DFT results

r2SCAN with spin–orbit coupling gives KInGe2O6 in C2/c a spin-splitting energy ΔE (VB) of 0.00 meV, a k-linear spin-splitting coefficient of the valence band of 0.00 eV Å, a SOC-induced conduction-band spin splitting of 0.00 meV and a conduction-band spin-splitting coefficient α of 0.00 eV Å.
r2SCAN with spin–orbit coupling predicts that N2S3O in Cc has a spin-splitting energy ΔE (VB) of 8 meV, a k-linear spin-splitting coefficient of the valence band of 0.06 eV Å and a SOC-induced conduction-band spin splitting of 3 meV.
r2SCAN with spin–orbit coupling predicts that Rb3Bi2Br3Cl6 in P321 has a spin-splitting energy ΔE (VB) of 0.00 meV, a k-linear spin-splitting coefficient of the valence band of 0.08 eV Å, a SOC-induced conduction-band spin splitting of 17 meV and a conduction-band spin-splitting coefficient α of 0.30 eV Å.
r2SCAN with spin–orbit coupling gives CsMgAsCl6 in P312 a spin-splitting energy ΔE (VB) of 10 meV and a SOC-induced conduction-band spin splitting of 170 meV.
r2SCAN with spin–orbit coupling predicts that Cs2AuCl in Cmcm has a spin-splitting energy ΔE (VB) of 0.00 meV, a k-linear spin-splitting coefficient of the valence band of 0.00 eV Å, a SOC-induced conduction-band spin splitting of 0.00 meV and a conduction-band spin-splitting coefficient α of 0.00 eV Å.
r2SCAN with spin–orbit coupling predicts that C9H14N2O2S2 in P-1 has a spin-splitting energy ΔE (VB) of 0.00 meV, a k-linear spin-splitting coefficient of the valence band of 0.00 eV Å, a SOC-induced conduction-band spin splitting of 0.00 meV and a conduction-band spin-splitting coefficient α of 0.00 eV Å.
r2SCAN with spin–orbit coupling predicts that Cs3LiP2O7 in C2221 has a spin-splitting energy ΔE (VB) of 4 meV and a SOC-induced conduction-band spin splitting of 0.00 meV.
r2SCAN with spin–orbit coupling predicts that C13H15NO2 in P-1 has a spin-splitting energy ΔE (VB) of 0.00 meV, a k-linear spin-splitting coefficient of the valence band of 0.00 eV Å, a SOC-induced conduction-band spin splitting of 0.00 meV and a conduction-band spin-splitting coefficient α of 0.00 eV Å.